Computed values

* NbCu2 (space group No. 194): r2SCAN+SOC (remark: doubtful: it includes the strain energy of another functional's geometry) formation energy per atom 0.1 eV/atom
* Mg2Cd5Te7 (space group No. 160), antimony on the tellurium site (site 6 of 7), 1 in 21: HLE17 (remark: doubtful: the moment doesn't fit the electron count, so bands are partly filled on this k-mesh) net spin magnetic moment per cell 0.556 μ_B, largest local magnetic moment (spin contribution) 0.134 μ_B
* HfTaC2 (space group R-3m), Zr substituting for Ta, 1 in 7: r2SCAN meta-GGA electronic DOS in a window of about ±0.4 eV centered on the Fermi energy 0.247 states/eV per atom
* YAgAl (space group No. 189), (10-10)-oriented surface, 18.6 Å film: HSE06 hybrid DFT (remark: doubtful: it includes the strain energy of another functional's geometry) γ_surf 1.3 J/m²
* SrCa11 (space group No. 123), barium on the calcium site (site 3 of 5), 1 in 22: DFT (PBEsol) electronic DOS in a window of about ±0.4 eV centered on the Fermi energy 1.230 states/eV per atom
* RuRhCo (space group No. 156): DFT (PBEsol) lattice constant a 2.625 Å, length of lattice vector c 6.311 Å
* SnS2 (space group No. 227): MACE-MPA-0 (machine-learned potential) incompressibility 42 GPa; vs observed: SnS2 (P-3m1): bulk modulus 27.9 GPa
* CaZnSi (space group P63/mmc), (11-20) surface, 8.4 Å film: DFT (PBEsol) EA 3.4 eV